compound; space group; theory; single-crystal elastic constant C44 [GPa]; Poisson's ratio νH in the Hill approximation; aggregate compressional wave velocity VP [km/s]; transverse sound velocity vt of the polycrystalline aggregate [km/s]; elastic-constant Debye temperature TD [K]
Pt2Ga2Sn; P-3m1; PET-OMat-S (machine-learned potential); 34.95; 0.375; 3.735; 1.669; 210.7
Cr4NbGa3; #139; PET-OMat-S (machine-learned potential); 92.76; 0.265; 5.731; 3.243; 441.9